Computed values

| compound | space group | functional | formation energy per atom [eV atom⁻¹] |
|---|---|---|---|
| tetragonal TiPtAu | P4/nmm | SG4 | -0.73 |